DFT results

Task: estimate the TASK result for a near-interfacial C atom occupying one Si site in a stack of SiO₂ on the polar planes of 4H-SiC (5.2 Å into amorphous SiO₂ from interface 2 (C face, (000-1), of 4H-SiC), site bonded to 4 O) (remark: one site in one model; one charge is only metastable; the same calculation in HSE06 missed its lab check).
Answer: transition level above valence band of 4H-SiC (+1/0) -0.77 eV and transition level above valence band of 4H-SiC (0/-1) 4.61 eV